{"compound": "amorphous InGaZnO4 (cooled at 3 K/ps)", "system": "Ga atom (bonded to 4 O; 2.83 Å from the defect) at interstitial H (charge -1; as H on metal; nearest metals In at 1.8 Å, Ga at 2.1 Å, Ga at 2.6 Å, Ga at 2.8 Å and Ga at 2.8 Å)", "method": "HSE06 on r²SCAN geometries", "remark": "such values missed their lab check; a learned potential made the glass; usually not the lowest form at this charge; includes a lasting rearrangement of the glass; the sign means little, as η is near 1", "nuclear quadrupole coupling constant C_Q of ⁷¹Ga [MHz]": -10.5}